First-principles data

r2SCAN+rVV10 run on MFM capacitor at V = 0 (film: Pca21 ZrO₂ (001), both electrodes: VN (111) with N termination), monodomain film of 8 cation layers, rocksalt VN electrodes strained to the film lattice, sharp interfaces, P relative to cubic fluorite (remark: this method missed its lab check; the electrode is strained by up to 5.0%; an electrode reconstructed; includes any change in the interface's bonding) finished: change in the electron barrier on polarization switching (pointing away from the electrode minus toward it) = -0.49 eV, change in the electron barrier on polarization switching (pointing away from the electrode minus toward it, scaled to a thick film) = -0.41 eV, effective screening length = -0.034 Å
TASK on r2SCAN+rVV10 geometries run on a shorted capacitor of tetragonal (P4mm) PbTiO3 (001) between Pt(001) electrodes, 17 cation planes thick, ending in PbO, fcc Pt strained to fit the film, single domain, with Ba in place of all the outermost cations at its top interface, at the top electrode (remark: the same calculation in r2SCAN+rVV10 missed its lab check; carriers spilled into the film in r2SCAN+rVV10, so barriers and fields reflect a pinned band edge, not the interface; an interface reacted; includes any change in the interface's bonding) finished: change in the electron barrier on polarization switching (pointing away from the electrode minus toward it) = 1.88 eV
LDA on r2SCAN+rVV10 geometries run on a shorted capacitor of tetragonal (P4mm) PbTiO3 (001) between SrO-ended SrRuO3(001) electrodes, 17 cation planes thick, ending in TiO2, cubic perovskite SrRuO3 strained to fit the film, abrupt single-domain model, with Hf in place of all the outermost cations at its top interface, at the bottom electrode (remark: the same calculation in r2SCAN+rVV10 missed its lab check; sensitive to spin; a band edge is near the Fermi level in r2SCAN+rVV10, so carriers may spill into the film; carriers spilled into the film in r2SCAN+rVV10, so barriers and fields reflect a pinned band edge, not the interface; includes any change in the interface's bonding) finished: change in the electron barrier on polarization switching (pointing away from the electrode minus toward it) = 1.59 eV
r2SCAN+rVV10 run on a shorted capacitor of polar (Pca21) Hf0.5Zr0.5O2 (001) between Ti-ended TiN(111) electrodes, 8 cation planes thick, ordered alloy, at -2% biaxial strain, rock-salt TiN strained to fit the film, abrupt single-domain model, polarization counted from cubic fluorite (remark: this method missed its lab check; includes any change in the interface's bonding) finished: change in the electron barrier on polarization switching (pointing away from the electrode minus toward it) = 0.43 eV, change in the electron barrier on polarization switching (pointing away from the electrode minus toward it, scaled to a thick film) = 0.47 eV, effective screening length = 0.034 Å
RPBE on r2SCAN+rVV10 geometries run on ferroelectric o-phase (Pca21) Hf₀.₅Zr₀.₅O₂ (001) layer between two grounded Mo (110) contacts, 8 cation planes thick, ordered alloy, bcc Mo strained to fit the film, single domain, polarization counted from cubic fluorite, with Si in place of all the outermost cations at its top interface, at the bottom electrode (remark: the same calculation in r2SCAN+rVV10 missed its lab check; an interface reacted; includes any change in the interface's bonding) finished: change in the electron barrier on polarization switching (pointing away from the electrode minus toward it) = 0.05 eV
PBEsol with a finer k-mesh on r2SCAN+rVV10 geometries run on parallel-plate capacitor of wurtzite-type AlN(0001) with both W(110) plates grounded, t_FE = 10 cation layers, W (bcc) strained to the FE, abrupt interfaces, single domain (remark: the same calculation in r2SCAN+rVV10 missed its lab check; includes any change in the interface's bonding) finished: change in the electron barrier on polarization switching (pointing away from the electrode minus toward it) = -0.75 eV
PBEsol on r2SCAN+rVV10 geometries run on parallel-plate capacitor of wurtzite-type Al₀.₆₇Sc₀.₃₃N(0001) with both Pt(111) plates grounded, 8 cation planes thick, ordered alloy with zigzag chains of the rarer cation, fcc Pt strained to fit the film, abrupt single-domain model, with Si in place of all the outermost cations at its top interface, at the top electrode (remark: the same calculation in r2SCAN+rVV10 missed its lab check; an electrode reconstructed; includes any change in the interface's bonding) finished: change in the electron barrier on polarization switching (pointing away from the electrode minus toward it) = -0.66 eV
spin-polarized r2SCAN+rVV10 on geometries relaxed without spin run on T-phase (P4mm) PbZr₀.₅Ti₀.₅O₃ (001) layer between two grounded Pt (001) contacts, 17 cation planes thick, ending in (Zr,Ti)O2, ordered alloy, fcc Pt strained to fit the film, abrupt single-domain model (remark: the same calculation in r2SCAN+rVV10 missed its lab check; includes any change in the interface's bonding) finished: change in the electron barrier on polarization switching (pointing away from the electrode minus toward it) = 0.42 eV
TASK on r2SCAN+rVV10 geometries run on short-circuited IrAl(110)/ZrO₂(001)/IrAl(110) capacitor with a ferroelectric Pca2_1 film, 8 cation layers, mismatch taken up by straining the CsCl-type IrAl, abrupt interfaces, no domain walls, P = 0 taken at cubic fluorite (remark: the same calculation in r2SCAN+rVV10 missed its lab check; sensitive to the k-mesh; includes any change in the interface's bonding) finished: change in the electron barrier on polarization switching (pointing away from the electrode minus toward it) = -0.14 eV
PBEsol with a finer k-mesh on r2SCAN+rVV10 geometries run on MFM capacitor at V = 0 (film: Pca21 HfO₂ (111), both electrodes: MoN (0001) with N termination), 6 cation layers, mismatch taken up by straining the NiAs-type MoN, abrupt interfaces, no domain walls, P = 0 taken at cubic fluorite (remark: the same calculation in r2SCAN+rVV10 missed its lab check; the electrode is strained by up to 5.9%; an electrode reconstructed; includes any change in the interface's bonding) finished: change in the electron barrier on polarization switching (pointing away from the electrode minus toward it) = 0.18 eV
RPBE on r2SCAN+rVV10 geometries run on ferroelectric o-phase (Pca21) Hf₀.₅Zr₀.₅O₂ (111) layer between two grounded Ru (0001) contacts, 6 cation planes thick, ordered alloy, hcp Ru strained to fit the film, abrupt single-domain model, polarization counted from cubic fluorite, with Y in place of all the outermost cations and 1/2 O removed for each outermost cation at its top interface, at the bottom electrode (remark: the same calculation in r2SCAN+rVV10 missed its lab check; includes any change in the interface's bonding) finished: change in the electron barrier on polarization switching (pointing away from the electrode minus toward it) = -0.20 eV
TASK on r2SCAN+rVV10 geometries run on a shorted capacitor of tetragonal (P4mm) BaTiO3 (001) between RuO2-ended SrRuO3(001) electrodes, 17 cation planes thick, ending in BaO, cubic perovskite SrRuO3 strained to fit the film, abrupt single-domain model, with Ca in place of all the outermost cations at its top interface, at the top electrode (remark: the same calculation in r2SCAN+rVV10 missed its lab check; sensitive to spin; a band edge is near the Fermi level in r2SCAN+rVV10, so carriers may spill into the film; includes any change in the interface's bonding) finished: change in the electron barrier on polarization switching (pointing away from the electrode minus toward it) = 0.81 eV
spin-polarized r2SCAN+rVV10 on geometries relaxed without spin run on short-circuited CoAl(110)/HfO₂(001)/CoAl(110) capacitor with a ferroelectric Pca2_1 film, 8 cation layers, mismatch taken up by straining the CsCl-type CoAl, abrupt interfaces, no domain walls, P = 0 taken at cubic fluorite (remark: the same calculation in r2SCAN+rVV10 missed its lab check; the electrode is strained by up to 7.3%; includes any change in the interface's bonding) finished: change in the electron barrier on polarization switching (pointing away from the electrode minus toward it) = -1.02 eV
r2SCAN+rVV10 run on shorted ferroelectric capacitor whose RuO₂(110) electrodes meet the P4mm BaTiO₃(001) film with their O planes, 11 cation planes thick, ending in BaO, rutile RuO2 strained to fit the film, single domain (remark: this method missed its lab check; an interface reacted; sensitive to spin; includes any change in the interface's bonding) finished: change in the electron barrier on polarization switching (pointing away from the electrode minus toward it) = 0.04 eV, change in the electron barrier on polarization switching (pointing away from the electrode minus toward it, scaled to a thick film) = 0.06 eV, effective screening length = 0.007 Å
r2SCAN+rVV10 run on ferroelectric o-phase (Pca21) Hf₀.₅Zr₀.₅O₂ (001) layer between two grounded V (110) contacts, sharp-interface monodomain model, 8 cation planes, ordered alloy supercell, V (bcc, Im-3m) strained to the film's in-plane cell, cubic fluorite reference for P (remark: this method missed its lab check; includes any change in the interface's bonding) finished: change in the electron barrier on polarization switching (pointing away from the electrode minus toward it) = 0.52 eV, change in the electron barrier on polarization switching (pointing away from the electrode minus toward it, scaled to a thick film) = 0.58 eV, effective screening length = 0.047 Å
LDA on r2SCAN+rVV10 geometries run on a shorted capacitor of tetragonal (P4mm) PbTiO3 (001) between Ir-ended IrAl(001) electrodes, 16 cation planes thick, ending in TiO2 below and PbO above, CsCl-type IrAl strained to fit the film, abrupt single-domain model, at the top electrode (remark: the same calculation in r2SCAN+rVV10 missed its lab check; the electrode is strained by up to 8.3%; carriers spilled into the film in r2SCAN+rVV10, so barriers and fields reflect a pinned band edge, not the interface; includes any change in the interface's bonding) finished: change in the electron barrier on polarization switching (pointing away from the electrode minus toward it) = -0.01 eV
r2SCAN+rVV10 run on short-circuited CoSi₂(111)/wz-Al₀.₇₅Y₀.₂₅N(0001)/CoSi₂(111) heterostructure with each electrode terminated by its Si plane, 8 cation planes thick, ordered alloy with zigzag chains of the rarer cation, fluorite-type CoSi2 strained to fit the film, abrupt single-domain model (remark: this method missed its lab check; an electrode reconstructed; includes any change in the interface's bonding) finished: change in the electron barrier on polarization switching (pointing away from the electrode minus toward it) = -0.58 eV, change in the electron barrier on polarization switching (pointing away from the electrode minus toward it, scaled to a thick film) = -0.56 eV, effective screening length = -0.022 Å
PBEsol on r2SCAN+rVV10 geometries run on short-circuited NbN(111)/wz-Zn₀.₆₇Mg₀.₃₃O(0001)/NbN(111) heterostructure with each electrode terminated by its Nb plane, 8 cation layers thick, ordered alloy with zigzag minority-cation chains, rock-salt NbN strained to match the film, single domain (remark: the same calculation in r2SCAN+rVV10 missed its lab check; an interface reacted; carriers spilled into the film in r2SCAN+rVV10, so barriers and fields reflect a pinned band edge, not the interface; includes any change in the interface's bonding) finished: change in the electron barrier on polarization switching (pointing away from the electrode minus toward it) = 0.65 eV
RPBE on r2SCAN+rVV10 geometries run on ferroelectric orthorhombic (Pca2_1) ZrO₂(111) sandwiched between short-circuited Cu(111) electrodes, 6-cation-layer monodomain film, abrupt interfaces, face-centered cubic copper strained to match, cubic fluorite as the polarization reference (remark: the same calculation in r2SCAN+rVV10 missed its lab check; the electrode is strained by up to 5.3%; includes any change in the interface's bonding) finished: change in the electron barrier on polarization switching (pointing away from the electrode minus toward it) = 0.13 eV
r2SCAN+rVV10 run on parallel-plate capacitor of wurtzite-type GaN(0001) with both Au(111) plates grounded, 8-cation-layer film, fcc Au electrodes strained to the film's lattice, monodomain, sharp interfaces (remark: this method missed its lab check; includes any change in the interface's bonding) finished: change in the electron barrier on polarization switching (pointing away from the electrode minus toward it) = 0.81 eV, change in the electron barrier on polarization switching (pointing away from the electrode minus toward it, scaled to a thick film) = 0.84 eV, effective screening length = 0.028 Å
PBEsol with a finer k-mesh on r2SCAN+rVV10 geometries run on MFM capacitor at V = 0 (film: Pca21 Hf₀.₅Zr₀.₅O₂ (111), both electrodes: WN (0001) with N termination), ferroelectric: ordered alloy, 6 cation layers, single domain, electrodes: NiAs-type WN strained to the ferroelectric, interfaces: abrupt, polarization reference: cubic fluorite (remark: the same calculation in r2SCAN+rVV10 missed its lab check; an electrode reconstructed; includes any change in the interface's bonding) finished: change in the electron barrier on polarization switching (pointing away from the electrode minus toward it) = -0.51 eV
TASK on r2SCAN+rVV10 geometries run on T-phase (P4mm) KNbO₃ (001) layer between two grounded Pd (001) contacts, 17 cation planes thick, ending in NbO2, fcc Pd strained to fit the film, abrupt single-domain model (remark: the same calculation in r2SCAN+rVV10 missed its lab check; sensitive to the k-mesh; carriers spilled into the film in r2SCAN+rVV10, so barriers and fields reflect a pinned band edge, not the interface; includes any change in the interface's bonding) finished: change in the electron barrier on polarization switching (pointing away from the electrode minus toward it) = 0.46 eV
LDA on r2SCAN+rVV10 geometries run on slab of hexagonal wurtzite Al₀.₆₇Sc₀.₃₃N(0001) in contact on both sides with the (0001) surface of short-circuited rhenium electrodes, thickness: 8 cation planes, alloy ordering: zigzag chains of the minority cation, electrodes: hcp Re strained to the film, model: abrupt, single-domain (remark: the same calculation in r2SCAN+rVV10 missed its lab check; includes any change in the interface's bonding) finished: change in the electron barrier on polarization switching (pointing away from the electrode minus toward it) = -0.11 eV
r2SCAN+rVV10 run on a shorted capacitor of polar (Pca21) HfO2 (001) between N-ended NbN(111) electrodes, 8 cation planes thick, rock-salt NbN strained to fit the film, abrupt single-domain model, polarization counted from cubic fluorite (remark: this method missed its lab check; an electrode reconstructed; includes any change in the interface's bonding) finished: change in the electron barrier on polarization switching (pointing away from the electrode minus toward it) = -1.03 eV, change in the electron barrier on polarization switching (pointing away from the electrode minus toward it, scaled to a thick film) = -0.83 eV, effective screening length = -0.067 Å